Relaxed structures from a DFT study of La on Zr's site next to Nb on Zr's site in ZrO2 (P21/c)

They can include metastable forms and reference structures, such as a clean host or a free molecule. Learned potentials proposed many of the starting structures, and made any amorphous part.

A periodic cell (LaNbO96Zr46), relaxed in HSE06:
144
Lattice="-4.2653 -10.3944 -5.2491 4.2653 -10.3944 5.2491 -11.1837 5.1972 5.2491" pbc="T T T"
Zr -3.345 -10.166 -3.691
O -4.947 -9.068 -2.708
O -4.497 -11.736 -2.461
O -4.487 -6.54 -2.512
O -2.622 -14.699 -1.836
O -7.763 -9.505 -1.848
O -2.601 -9.492 -1.825
O -2.692 -4.29 -1.768
Zr -6.049 -10.61 -1.516
Zr -6.068 -5.433 -1.544
Zr -3.815 -13.211 -1.088
Zr -8.964 -8.021 -1.1
Zr -3.826 -8.018 -1.094
O -2.092 -17.313 -0.794
O -7.249 -12.098 -0.798
O -2.122 -12.094 -0.782
O -12.404 -6.901 -0.789
O -7.252 -6.918 -0.804
O -2.123 -6.889 -0.787
O -5.345 -3.909 -0.175
O -5.384 -14.326 -0.117
O -0.25 -14.314 -0.117
O -10.533 -9.131 -0.12
O -5.394 -9.135 -0.109
O -0.231 -9.123 -0.136
O -10.509 -3.929 -0.114
O -0.255 -3.948 -0.113
O -0.095 -19.382 0.024
O -4.925 -11.659 0.142
O -10.073 -6.465 0.125
O -4.941 -6.455 0.107
O -3.055 -13.893 0.799
O -8.203 -8.692 0.789
O -3.083 -8.681 0.791
O -13.249 -3.526 0.799
O -8.186 -3.491 0.796
O -3.124 -3.501 0.786
Zr -1.326 -17.97 1.103
Zr -6.495 -12.772 1.102
Zr -1.352 -12.789 1.098
Zr -11.644 -7.582 1.097
Zr -6.5 -7.588 1.095
Zr -1.367 -7.579 1.099
Zr -11.622 -2.373 1.121
Zr -6.495 -2.364 1.099
Zr -1.353 -2.422 1.14
Zr -4.267 -15.37 1.536
Zr 0.892 -15.372 1.508
Zr -9.404 -10.175 1.536
Zr -4.248 -10.183 1.538
Zr 0.869 -10.155 1.468
Zr -9.396 -4.98 1.524
Zr -4.271 -5.009 1.529
Zr 0.905 -4.984 1.523
Zr -4.241 0.214 1.518
O -2.552 -16.479 1.83
O -7.695 -11.294 1.842
O -2.525 -11.293 1.839
O -7.678 -6.079 1.806
O -2.554 -6.086 1.836
O -7.688 -0.88 1.825
O -2.528 -0.897 1.808
O -12.837 -6.108 1.854
O -0.66 -14.264 2.52
O -5.82 -14.25 2.512
O -5.823 -9.063 2.506
O -0.817 -9.076 2.461
O -10.973 -9.046 2.51
O -10.952 -3.86 2.512
O -5.821 -3.868 2.476
O -0.688 -3.874 2.508
O -5.821 1.335 2.504
O -10.502 -6.527 2.748
O -5.358 -6.544 2.727
O -0.23 -6.529 2.743
O -5.363 -1.332 2.737
O -5.356 -16.928 2.757
O -0.198 -11.83 2.808
O -10.505 -11.676 2.759
O -5.363 -11.727 2.754
O -10.512 -1.329 2.759
O 1.424 -9.447 3.316
O -8.627 -14.7 3.425
O -3.492 -14.696 3.422
O -8.64 -9.503 3.412
O -3.512 -9.531 3.438
O -8.637 -4.313 3.417
O -3.498 -4.307 3.41
O -8.647 0.899 3.411
Zr -6.932 -15.806 3.735
Zr -12.088 -10.61 3.727
Zr -6.919 -10.598 3.723
Zr -1.772 -10.617 3.724
Zr -12.08 -5.429 3.724
Zr -6.929 -5.422 3.711
Zr -1.799 -5.413 3.731
Zr -12.07 -0.233 3.74
Zr -6.931 -0.209 3.716
Zr -9.838 -8.018 4.147
Zr -4.691 -8.016 4.147
Zr -9.828 -2.821 4.147
Zr -4.692 -2.818 4.14
Zr -9.85 2.379 4.145
Nb 0.444 -13.275 4.156
Zr -9.781 -13.175 4.161
Zr -4.69 -13.205 4.159
Zr 0.407 -7.982 4.153
O -8.105 -6.948 4.395
O -2.977 -6.916 4.449
O -8.127 -1.695 4.44
O 1.999 -12.298 4.471
O -8.113 -12.068 4.486
O -2.979 -12.099 4.463
O -6.258 -9.128 5.131
O -1.118 -9.14 5.144
O -6.256 -3.928 5.098
O -5.796 -6.447 5.322
O -5.787 -11.651 5.38
O -0.628 -11.692 5.36
O -10.947 -11.61 5.369
O -10.993 -6.47 5.36
O -0.674 -6.452 5.384
O -10.96 -1.269 5.365
O -5.796 -1.258 5.364
O -10.938 3.846 5.487
O -9.085 -8.717 6.033
O 1.251 -8.726 6.008
O -9.073 -3.487 6.026
O -3.919 -3.495 6.02
O -9.072 1.675 6.03
O -3.945 -8.673 6.05
Zr -7.369 -7.568 6.324
Zr -7.356 -2.357 6.333
Zr -2.236 -7.576 6.361
Zr -5.143 -10.161 6.779
Zr -5.117 -4.981 6.755
O -8.646 -6.123 6.91
O -8.59 -11.281 7.117
O -3.389 -6.063 7.071
O -8.578 -0.899 7.084
O -6.58 -3.75 7.696
O -6.747 -9.086 7.766
O -6.142 -6.609 7.893
La -7.855 -5.336 9.008

A periodic cell (LaNbO96Zr46, charge -1, net moment 1 μB), relaxed in HSE06:
144
Lattice="-4.2653 -10.3944 -5.2491 4.2653 -10.3944 5.2491 -11.1837 5.1972 5.2491" pbc="T T T"
Zr -3.335 -10.172 -3.694
O -4.944 -9.071 -2.711
O -4.488 -11.734 -2.462
O -4.489 -6.548 -2.513
O -2.614 -14.705 -1.826
O -7.761 -9.498 -1.849
O -2.596 -9.506 -1.819
O -2.647 -4.366 -1.812
Zr -6.047 -10.615 -1.523
Zr -6.054 -5.422 -1.538
Zr -3.808 -13.212 -1.088
Zr -8.96 -8.016 -1.102
Zr -3.822 -8.022 -1.095
O -2.076 -17.355 -0.83
O -7.251 -12.102 -0.802
O -2.105 -12.093 -0.785
O -12.39 -6.91 -0.8
O -7.247 -6.915 -0.808
O -2.101 -6.928 -0.804
O -5.385 -14.324 -0.117
O -0.243 -14.305 -0.125
O -10.526 -9.134 -0.123
O -5.401 -9.138 -0.112
O -0.214 -9.148 -0.106
O -5.414 -3.952 -0.115
O -0.225 -3.961 -0.106
O -10.508 -3.933 -0.117
O -0.091 -19.383 0.026
O -4.929 -11.66 0.135
O -10.065 -6.462 0.12
O -4.924 -6.472 0.105
O -3.055 -13.88 0.802
O -8.206 -8.682 0.792
O -3.087 -8.683 0.791
O -13.242 -3.528 0.796
O -8.207 -3.469 0.809
O -3.099 -3.522 0.854
Zr -1.322 -17.973 1.102
Zr -6.495 -12.771 1.1
Zr -1.331 -12.759 1.099
Zr -11.639 -7.582 1.092
Zr -6.495 -7.582 1.091
Zr -1.363 -7.576 1.097
Zr -11.61 -2.378 1.116
Zr -6.494 -2.371 1.095
Zr -1.355 -2.417 1.118
Zr -4.254 -15.362 1.532
Zr 0.905 -15.366 1.526
Zr -9.403 -10.175 1.532
Zr -4.258 -10.179 1.534
Nb 0.845 -10.152 1.499
Zr -9.393 -4.98 1.527
Zr -4.277 -4.998 1.53
Zr 0.904 -4.983 1.521
Zr -4.245 0.22 1.516
O -2.553 -16.482 1.814
O -7.691 -11.284 1.829
O -2.568 -11.299 1.836
O -7.672 -6.066 1.799
O -2.552 -6.093 1.838
O -7.687 -0.873 1.824
O -2.531 -0.887 1.816
O -12.817 -6.103 1.852
O -0.685 -14.268 2.496
O -5.82 -14.248 2.509
O -5.835 -9.058 2.506
O -10.971 -9.048 2.506
O -0.847 -9.044 2.475
O -10.955 -3.863 2.524
O -5.828 -3.859 2.503
O -0.675 -3.879 2.517
O -5.823 1.336 2.505
O -5.356 -16.929 2.749
O -0.227 -11.738 2.721
O -10.491 -6.53 2.74
O -5.363 -6.545 2.729
O -0.22 -6.522 2.742
O -5.362 -1.331 2.739
O -10.499 -11.674 2.759
O -5.371 -11.727 2.751
O -10.5 -1.336 2.753
O 1.322 -9.549 3.32
O -8.63 -14.707 3.43
O -3.501 -14.707 3.426
O -8.641 -9.51 3.409
O -3.527 -9.527 3.439
O -8.641 -4.319 3.426
O -3.516 -4.33 3.442
O -8.647 0.896 3.42
Zr -6.928 -15.806 3.73
Zr -12.08 -10.608 3.73
Zr -6.919 -10.594 3.723
Zr -1.775 -10.602 3.701
Zr -12.065 -5.429 3.729
Zr -6.928 -5.417 3.715
Zr -1.8 -5.407 3.724
Zr -12.089 -0.226 3.723
Zr -6.936 -0.212 3.714
Zr -9.836 -8.016 4.147
Zr 0.392 -7.975 4.147
Zr -4.697 -2.818 4.145
Zr -9.857 2.387 4.15
Zr -9.781 -13.174 4.165
Zr -4.685 -13.201 4.155
Zr 0.434 -13.24 4.167
Zr -4.696 -8.011 4.151
Zr -9.837 -2.823 4.158
O -8.091 -6.957 4.386
O -2.974 -6.921 4.449
O -8.128 -1.713 4.441
O 2.14 -12.305 4.504
O -8.102 -12.081 4.468
O -2.974 -12.108 4.452
O -6.26 -9.126 5.133
O -1.128 -9.119 5.145
O -6.263 -3.929 5.11
O -10.946 -6.457 5.347
O -5.794 -6.441 5.326
O -0.653 -11.655 5.362
O -10.954 -11.61 5.367
O -5.783 -11.646 5.373
O -0.665 -6.45 5.374
O -10.955 -1.278 5.371
O -5.803 -1.261 5.365
O -10.886 3.864 5.484
O -9.077 -8.722 6.022
O 1.254 -8.731 5.991
O -3.927 -3.483 6.032
O -9.062 1.68 6.037
O -3.949 -8.666 6.058
O -9.102 -3.495 6.055
Zr -7.386 -7.552 6.327
Zr -7.367 -2.362 6.336
Zr -2.235 -7.575 6.356
Zr -5.147 -10.16 6.784
Zr -5.121 -4.979 6.76
O -8.677 -6.113 6.884
O -8.571 -11.301 7.082
O -3.388 -6.055 7.064
O -8.569 -0.891 7.078
O -6.579 -3.74 7.701
O -6.737 -9.078 7.764
O -6.153 -6.598 7.894
La -7.869 -5.326 9.005

A periodic cell (LaNbO96Zr46, charge -2, net moment 2 μB), relaxed in HSE06:
144
Lattice="-4.2653 -10.3944 -5.2491 4.2653 -10.3944 5.2491 -11.1837 5.1972 5.2491" pbc="T T T"
Zr -3.368 -10.174 -3.727
O -4.922 -9.056 -2.785
O -4.467 -11.715 -2.537
O -4.471 -6.517 -2.516
O -7.776 -9.484 -1.854
O -2.594 -14.699 -1.828
O -2.616 -9.509 -1.817
O -2.601 -4.296 -1.843
Zr -6.076 -10.618 -1.552
Zr -6.055 -5.414 -1.523
Zr -3.828 -13.215 -1.103
Zr -8.962 -8.013 -1.09
Zr -3.794 -7.981 -1.116
O -2.053 -6.866 -0.856
O -2.096 -17.298 -0.8
O -7.357 -12.057 -0.795
O -2.133 -12.071 -0.764
O -12.391 -6.91 -0.796
O -7.271 -6.885 -0.785
O -5.444 -9.061 -0.233
O -0.215 -19.527 -0.138
O -5.394 -14.365 -0.124
O -0.207 -14.351 -0.133
O -10.538 -9.129 -0.112
O -0.232 -9.133 -0.118
O -10.539 -3.94 -0.11
O -5.381 -3.924 -0.125
O -0.224 -3.923 -0.108
O -5.053 -11.8 -0.022
O -10.07 -6.46 0.119
O -4.924 -6.436 0.105
O -3.013 -8.491 0.736
O -3.065 -13.875 0.797
O -8.212 -8.685 0.801
O -13.351 -3.484 0.806
O -8.212 -3.5 0.825
O -3.037 -3.48 0.792
Zr -1.338 -17.973 1.088
Zr -6.55 -12.812 1.085
Zr -1.282 -12.808 1.103
Zr -11.638 -7.575 1.098
Zr -6.476 -7.585 1.101
Zr -1.316 -7.541 1.085
Zr -11.634 -2.379 1.103
Zr -1.335 -2.369 1.09
Zr -6.508 -2.348 1.062
Zr -4.253 -15.379 1.515
Zr 0.914 -15.376 1.526
La -4.189 -10.263 1.515
Zr -9.407 -10.18 1.522
Zr 0.886 -10.188 1.544
Zr -9.402 -4.986 1.533
Zr -4.251 -4.961 1.52
Zr 0.902 -4.97 1.537
Zr -4.274 0.234 1.519
O -2.539 -16.497 1.833
O -7.711 -11.281 1.821
O -12.833 -6.087 1.839
O -7.689 -6.097 1.829
O -2.51 -6.032 1.817
O -7.706 -0.875 1.835
O -2.548 -0.892 1.825
O -2.263 -11.334 1.918
O -5.837 -14.317 2.48
O -0.677 -14.278 2.507
O -10.98 -9.055 2.498
O -0.643 -9.019 2.515
O -10.973 -3.865 2.511
O -5.836 -3.855 2.49
O -0.66 -3.841 2.509
O -5.852 1.329 2.532
O -5.937 -8.992 2.602
O -5.365 -16.948 2.742
O 0.017 -11.763 2.721
O -10.516 -11.736 2.742
O -10.512 -6.537 2.736
O -5.331 -6.51 2.73
O -10.511 -1.336 2.747
O -5.386 -1.323 2.73
O -5.5 -11.854 2.799
O -0.199 -6.504 2.757
O -8.643 -14.699 3.424
O -3.51 -14.727 3.419
O -8.685 -9.541 3.436
O 1.692 -9.485 3.403
O -8.654 -4.332 3.43
O -3.498 -4.279 3.409
O -8.67 0.868 3.457
O -3.414 -9.446 3.61
Zr -6.926 -15.805 3.714
Zr -12.081 -10.625 3.718
Zr -6.946 -10.612 3.739
Nb -1.67 -10.615 3.742
Zr -12.087 -5.421 3.73
Zr -6.92 -5.428 3.71
Zr -1.792 -5.42 3.725
Zr -12.064 -0.193 3.716
Zr -6.944 -0.215 3.725
Zr 0.457 -13.195 4.145
Zr -9.835 -8.016 4.141
Zr -4.729 -2.813 4.125
Zr -9.839 -13.213 4.15
Zr -4.678 -13.222 4.171
Zr -4.678 -8.042 4.169
Zr 0.442 -8.035 4.158
Zr -9.842 -2.826 4.152
Zr -9.84 2.389 4.157
O -8.116 -6.93 4.432
O -8.129 -1.729 4.439
O -8.144 -12.108 4.466
O -2.997 -12.148 4.463
O 2.209 -12.105 4.451
O -2.993 -6.854 4.489
O -6.287 -3.936 5.118
O -6.277 -9.147 5.173
O -1.1 -9.073 5.213
O -10.939 -6.468 5.333
O -10.947 -11.667 5.367
O -5.814 -11.658 5.393
O -0.605 -11.668 5.38
O -5.816 -6.451 5.367
O -0.636 -6.467 5.373
O -5.829 -1.26 5.367
O -10.921 -1.244 5.364
O -10.93 3.94 5.362
O -9.094 -8.663 6.049
O 1.254 -8.718 6.024
O -9.093 -3.478 6.041
O -3.971 -3.504 6.027
O -3.985 -8.621 6.129
O -9.088 1.723 6.057
Zr -7.371 -7.573 6.343
Zr -7.385 -2.391 6.34
Zr -2.225 -7.581 6.355
Zr -5.142 -10.168 6.783
Zr -5.145 -4.995 6.774
O -8.523 -6.047 7.043
O -8.552 -11.258 7.052
O -3.428 -6.069 7.091
O -8.566 -0.882 7.067
O -6.693 -3.859 7.744
O -6.708 -9.041 7.768
O -6.23 -6.531 7.994
Zr -7.813 -5.41 8.959

A periodic cell (LaNbO96Zr46), relaxed in DD-r2SCAN (20.6% exact exchange):
144
Lattice="-4.2734 -10.3983 -5.2344 4.2734 -10.3983 5.2344 -11.1317 5.1992 5.2344" pbc="T T T"
Zr -3.35 -10.177 -3.682
O -4.951 -9.067 -2.696
O -4.485 -11.742 -2.464
O -4.476 -6.544 -2.512
O -2.642 -14.737 -1.804
O -7.768 -9.54 -1.821
O -2.62 -9.524 -1.797
O -2.713 -4.325 -1.74
Zr -6.035 -10.609 -1.515
Zr -6.054 -5.429 -1.539
Zr -3.81 -13.211 -1.087
Zr -8.943 -8.019 -1.098
Zr -3.821 -8.016 -1.092
O -2.061 -17.367 -0.831
O -7.209 -12.133 -0.826
O -2.098 -12.127 -0.806
O -7.212 -6.95 -0.829
O -12.35 -6.931 -0.811
O -2.101 -6.919 -0.812
O -5.339 -3.914 -0.167
O -5.377 -14.336 -0.111
O -0.256 -14.324 -0.11
O -10.509 -9.138 -0.113
O -5.387 -9.143 -0.104
O -0.239 -9.13 -0.129
O -0.261 -3.952 -0.105
O -10.486 -3.932 -0.108
O -0.098 -19.392 0.031
O -4.901 -11.661 0.132
O -10.034 -6.464 0.117
O -4.918 -6.454 0.1
O -3.066 -13.867 0.822
O -8.196 -8.665 0.81
O -3.092 -8.653 0.811
O -13.224 -3.501 0.82
O -8.179 -3.463 0.818
O -3.135 -3.466 0.809
Zr -1.318 -17.982 1.101
Zr -6.47 -12.782 1.096
Zr -1.343 -12.801 1.093
Zr -11.603 -7.591 1.093
Zr -6.474 -7.594 1.092
Zr -1.357 -7.584 1.092
Zr -11.579 -2.379 1.117
Zr -6.468 -2.371 1.093
Zr -1.343 -2.429 1.133
Zr -4.251 -15.381 1.53
Zr 0.895 -15.384 1.505
Zr -9.37 -10.183 1.53
Zr -4.229 -10.192 1.532
Zr 0.867 -10.169 1.467
Zr -9.363 -4.987 1.521
Zr -4.253 -5.013 1.523
Zr 0.907 -4.992 1.519
Zr -4.224 0.21 1.51
O -2.513 -16.45 1.794
O -7.644 -11.269 1.809
O -2.489 -11.268 1.808
O -12.773 -6.083 1.825
O -7.628 -6.051 1.777
O -2.517 -6.055 1.803
O -7.637 -0.853 1.795
O -2.488 -0.863 1.766
O -5.801 -14.252 2.511
O -0.655 -14.267 2.521
O -5.802 -9.063 2.504
O -0.816 -9.065 2.458
O -10.939 -9.048 2.51
O -10.918 -3.859 2.512
O -5.803 -3.867 2.476
O -0.682 -3.87 2.508
O -5.802 1.339 2.504
O -5.322 -16.937 2.741
O -10.454 -11.682 2.743
O -5.328 -11.734 2.738
O -10.453 -6.533 2.733
O -5.323 -6.548 2.712
O -0.209 -6.532 2.727
O -10.462 -1.332 2.745
O -5.327 -1.335 2.718
O -0.182 -11.841 2.785
O -8.61 -14.734 3.439
O -3.489 -14.731 3.436
O -3.505 -9.561 3.45
O -8.62 -9.535 3.424
O 1.371 -9.529 3.36
O -8.621 -4.345 3.437
O -3.495 -4.338 3.423
O -8.627 0.871 3.424
Zr -6.896 -15.807 3.723
Zr -12.036 -10.611 3.715
Zr -6.882 -10.597 3.711
Zr -1.75 -10.614 3.711
Zr -12.029 -5.426 3.712
Zr -6.894 -5.419 3.702
Zr -1.777 -5.41 3.719
Zr -12.023 -0.226 3.727
Zr -6.895 -0.205 3.704
Nb 0.454 -13.272 4.141
Zr -9.74 -13.174 4.149
Zr -4.661 -13.204 4.146
Zr -9.794 -8.017 4.135
Zr -4.661 -8.014 4.134
Zr 0.42 -7.983 4.139
Zr -9.786 -2.816 4.138
Zr -4.664 -2.814 4.127
Zr -9.806 2.387 4.133
O 2.037 -12.342 4.423
O -8.049 -12.102 4.447
O -2.931 -12.131 4.425
O -8.042 -6.981 4.357
O -2.931 -6.947 4.411
O -8.066 -1.727 4.403
O -6.226 -9.134 5.123
O -1.107 -9.147 5.137
O -6.227 -3.932 5.091
O -0.591 -11.697 5.33
O -10.887 -11.614 5.346
O -10.933 -6.471 5.339
O -5.75 -6.447 5.302
O -10.9 -1.266 5.342
O -5.75 -1.257 5.339
O -5.739 -11.652 5.357
O -0.642 -6.453 5.361
O -10.876 3.848 5.46
O -9.053 -8.692 6.039
O 1.244 -8.69 6.021
O -9.05 -3.455 6.049
O -3.903 -3.468 6.024
O -9.04 1.703 6.037
O -3.929 -8.649 6.055
Zr -7.32 -7.576 6.305
Zr -2.203 -7.585 6.342
Zr -7.308 -2.362 6.315
Zr -5.077 -4.987 6.737
Zr -5.101 -10.17 6.76
O -8.57 -6.09 6.859
O -3.333 -6.038 7.027
O -8.503 -0.867 7.038
O -8.519 -11.26 7.073
O -6.703 -9.086 7.749
O -6.536 -3.745 7.68
O -6.088 -6.613 7.867
La -7.803 -5.329 8.986

A periodic cell (LaNbO96Zr46, charge -1, net moment 1 μB), relaxed in DD-r2SCAN (20.6% exact exchange):
144
Lattice="-4.2734 -10.3983 -5.2344 4.2734 -10.3983 5.2344 -11.1317 5.1992 5.2344" pbc="T T T"
Zr -3.339 -10.182 -3.683
O -4.946 -9.071 -2.698
O -4.476 -11.74 -2.463
O -4.478 -6.554 -2.513
O -2.633 -14.742 -1.795
O -7.764 -9.529 -1.822
O -2.615 -9.539 -1.789
O -2.671 -4.404 -1.779
Zr -6.033 -10.614 -1.521
Zr -6.04 -5.419 -1.534
Zr -3.803 -13.212 -1.085
Zr -8.939 -8.014 -1.098
Zr -3.815 -8.021 -1.093
O -2.049 -17.401 -0.861
O -7.211 -12.136 -0.828
O -2.082 -12.128 -0.807
O -2.075 -6.961 -0.828
O -12.337 -6.939 -0.819
O -7.209 -6.944 -0.828
O -5.377 -14.334 -0.11
O -0.248 -14.316 -0.117
O -0.22 -9.154 -0.099
O -10.502 -9.141 -0.116
O -5.393 -9.145 -0.106
O -5.404 -3.957 -0.109
O -0.229 -3.968 -0.096
O -10.484 -3.938 -0.109
O -0.092 -19.394 0.034
O -4.906 -11.663 0.127
O -10.027 -6.462 0.114
O -4.901 -6.471 0.099
O -3.063 -13.86 0.823
O -8.197 -8.657 0.813
O -3.095 -8.656 0.812
O -13.217 -3.502 0.82
O -8.198 -3.445 0.83
O -3.113 -3.483 0.882
Zr -1.313 -17.986 1.099
Zr -6.469 -12.781 1.096
Zr -1.323 -12.773 1.096
Zr -11.598 -7.591 1.091
Zr -6.469 -7.59 1.089
Zr -1.354 -7.582 1.091
Zr -11.566 -2.383 1.114
Zr -6.468 -2.378 1.092
Zr -1.345 -2.424 1.114
Zr -4.238 -15.374 1.527
Zr 0.908 -15.379 1.523
Zr -9.369 -10.184 1.528
Zr -4.24 -10.188 1.529
Nb 0.845 -10.162 1.498
Zr -9.36 -4.987 1.524
Zr -4.26 -5.002 1.525
Zr 0.907 -4.991 1.517
Zr -4.229 0.215 1.511
O -2.519 -16.462 1.784
O -7.64 -11.26 1.799
O -2.534 -11.276 1.806
O -12.752 -6.079 1.824
O -2.517 -6.063 1.806
O -7.623 -6.042 1.774
O -2.491 -0.855 1.777
O -7.637 -0.848 1.797
O -5.8 -14.251 2.509
O -0.68 -14.274 2.496
O -10.937 -9.05 2.508
O -5.813 -9.058 2.505
O -0.847 -9.035 2.475
O -10.919 -3.862 2.524
O -5.809 -3.858 2.503
O -0.669 -3.877 2.517
O -5.803 1.34 2.505
O -5.322 -16.938 2.735
O -0.213 -11.753 2.705
O -10.449 -11.681 2.745
O -5.336 -11.734 2.737
O -10.441 -6.537 2.727
O -5.329 -6.549 2.716
O -0.2 -6.525 2.727
O -10.45 -1.339 2.74
O -5.327 -1.334 2.724
O 1.29 -9.6 3.34
O -8.611 -14.74 3.444
O -3.496 -14.74 3.438
O -8.621 -9.541 3.424
O -8.621 -4.348 3.441
O -8.626 0.871 3.433
O -3.522 -9.558 3.452
O -3.513 -4.361 3.457
Zr -6.892 -15.808 3.72
Zr -12.028 -10.609 3.718
Zr -6.882 -10.593 3.713
Zr -1.753 -10.601 3.691
Zr -12.014 -5.427 3.72
Zr -6.893 -5.415 3.707
Zr -1.779 -5.404 3.714
Zr -12.038 -0.221 3.713
Zr -6.9 -0.207 3.704
Zr -4.656 -13.201 4.143
Zr -9.791 -8.014 4.137
Zr -4.667 -8.01 4.138
Zr 0.406 -7.976 4.131
Zr -9.793 -2.819 4.149
Zr -4.668 -2.815 4.133
Zr -9.814 2.395 4.14
Zr -9.738 -13.174 4.153
Zr 0.448 -13.24 4.153
O -8.037 -12.115 4.431
O -2.928 -12.14 4.417
O -8.031 -6.987 4.353
O -2.928 -6.951 4.413
O -8.067 -1.74 4.407
O 2.182 -12.353 4.457
O -6.229 -9.132 5.126
O -1.114 -9.126 5.138
O -6.231 -3.933 5.103
O -0.621 -11.657 5.339
O -10.893 -11.616 5.346
O -10.889 -6.456 5.329
O -5.748 -6.443 5.307
O -10.894 -1.277 5.349
O -5.756 -1.26 5.343
O -5.735 -11.648 5.352
O -0.633 -6.453 5.352
O -10.824 3.867 5.462
O -9.046 -8.696 6.031
O 1.255 -8.708 5.993
O -3.91 -3.456 6.038
O -9.029 1.707 6.044
O -3.931 -8.643 6.062
O -9.067 -3.47 6.065
Zr -7.336 -7.559 6.313
Zr -2.203 -7.584 6.339
Zr -7.318 -2.369 6.319
Zr -5.08 -4.985 6.742
Zr -5.105 -10.169 6.765
O -8.603 -6.085 6.842
O -8.497 -11.276 7.038
O -3.332 -6.031 7.022
O -8.495 -0.863 7.035
O -6.694 -9.078 7.749
O -6.534 -3.738 7.686
O -6.099 -6.601 7.87
La -7.82 -5.32 8.987

A periodic cell (LaNbO96Zr46, charge -2, net moment 2 μB), relaxed in DD-r2SCAN (20.6% exact exchange):
144
Lattice="-4.2734 -10.3983 -5.2344 4.2734 -10.3983 5.2344 -11.1317 5.1992 5.2344" pbc="T T T"
Zr -3.374 -10.185 -3.712
O -4.926 -9.058 -2.766
O -4.457 -11.724 -2.533
O -4.461 -6.524 -2.513
O -2.614 -14.737 -1.794
O -7.782 -9.516 -1.824
O -2.642 -9.549 -1.774
O -2.619 -4.331 -1.809
Zr -6.064 -10.617 -1.546
Zr -6.044 -5.412 -1.516
Zr -3.821 -13.216 -1.099
Zr -8.944 -8.011 -1.086
Zr -3.789 -7.979 -1.109
O -2.024 -6.912 -0.884
O -2.071 -17.331 -0.817
O -7.323 -12.09 -0.814
O -2.103 -12.115 -0.791
O -12.34 -6.944 -0.816
O -7.237 -6.914 -0.805
O -5.439 -9.068 -0.221
O -0.224 -19.537 -0.126
O -5.388 -14.373 -0.114
O -0.214 -14.359 -0.123
O -10.518 -9.136 -0.104
O -0.241 -9.141 -0.108
O -10.521 -3.945 -0.1
O -5.373 -3.93 -0.115
O -0.231 -3.93 -0.099
O -5.034 -11.802 -0.026
O -10.036 -6.46 0.114
O -4.905 -6.434 0.098
O -3.077 -13.842 0.83
O -8.207 -8.662 0.824
O -3.033 -8.45 0.77
O -13.333 -3.455 0.836
O -8.208 -3.473 0.848
O -3.045 -3.454 0.819
Zr -1.327 -17.985 1.089
Zr -6.526 -12.822 1.085
Zr -1.272 -12.818 1.104
Zr -11.601 -7.584 1.098
Zr -6.453 -7.596 1.099
Zr -1.307 -7.551 1.087
Zr -11.597 -2.386 1.103
Zr -6.485 -2.356 1.059
Zr -1.325 -2.376 1.091
Zr -4.238 -15.389 1.515
Zr 0.916 -15.388 1.524
La -4.166 -10.273 1.51
Zr -9.377 -10.19 1.52
Zr 0.886 -10.198 1.542
Zr -9.371 -4.994 1.531
Zr -4.235 -4.97 1.519
Zr 0.904 -4.979 1.535
Zr -4.258 0.228 1.516
O -2.505 -16.472 1.805
O -7.663 -11.259 1.794
O -12.769 -6.058 1.811
O -7.643 -6.074 1.804
O -2.472 -6.001 1.788
O -7.659 -0.85 1.808
O -2.515 -0.865 1.799
O -2.201 -11.281 1.863
O -5.82 -14.321 2.484
O -0.672 -14.283 2.51
O -10.947 -9.058 2.5
O -0.63 -9.011 2.517
O -10.941 -3.866 2.514
O -5.82 -3.855 2.491
O -0.656 -3.84 2.513
O -5.834 1.332 2.531
O -5.92 -8.994 2.601
O -5.333 -16.957 2.728
O 0.038 -11.781 2.713
O -10.469 -11.745 2.729
O -10.464 -6.544 2.724
O -5.3 -6.516 2.718
O -0.18 -6.506 2.746
O -10.463 -1.341 2.735
O -5.355 -1.328 2.719
O -5.471 -11.863 2.789
O -3.51 -14.763 3.438
O -8.628 -14.736 3.444
O 1.681 -9.517 3.422
O -8.636 -4.361 3.446
O -3.497 -4.31 3.426
O -8.667 -9.574 3.453
O -8.653 0.839 3.473
O -3.416 -9.475 3.626
Zr -6.893 -15.808 3.706
Zr -12.029 -10.623 3.71
Zr -6.913 -10.613 3.731
Nb -1.648 -10.616 3.728
Zr -12.036 -5.42 3.724
Zr -6.887 -5.425 3.702
Zr -1.772 -5.416 3.717
Zr -12.013 -0.192 3.709
Zr -6.91 -0.212 3.717
Zr -9.798 -13.214 4.142
Zr 0.475 -13.201 4.139
Zr -9.791 -8.014 4.132
Zr 0.458 -8.027 4.149
Zr -9.8 -2.824 4.143
Zr -4.704 -2.81 4.116
Zr -9.798 2.393 4.147
Zr -4.655 -13.224 4.161
Zr -4.654 -8.041 4.158
O -2.955 -12.183 4.422
O -8.086 -12.143 4.433
O 2.24 -12.141 4.419
O -8.058 -6.96 4.401
O -8.071 -1.758 4.406
O -2.95 -6.884 4.455
O -6.259 -3.942 5.113
O -6.248 -9.153 5.166
O -1.078 -9.081 5.201
O -10.886 -11.668 5.348
O -10.876 -6.469 5.314
O -5.773 -6.451 5.348
O -5.786 -1.26 5.348
O -10.863 -1.243 5.346
O -10.871 3.944 5.344
O -5.771 -11.662 5.373
O -0.58 -11.671 5.362
O -0.607 -6.466 5.353
O 1.255 -8.692 6.036
O -9.064 -3.454 6.049
O -3.96 -3.476 6.039
O -9.065 -8.64 6.059
O -3.971 -8.598 6.138
O -9.06 1.751 6.067
Zr -7.326 -7.581 6.33
Zr -2.196 -7.59 6.338
Zr -7.339 -2.399 6.326
Zr -5.103 -10.178 6.764
Zr -5.107 -5.002 6.757
O -8.479 -11.232 7.009
O -8.456 -6.024 7.005
O -3.373 -6.045 7.05
O -8.495 -0.856 7.027
O -6.653 -3.86 7.732
O -6.667 -9.044 7.755
O -6.177 -6.538 7.968
Zr -7.755 -5.409 8.937
